[HSEsol] Mn3Pt12Ga (P4/mmm): largest spin moment on one atom = 4.340 μB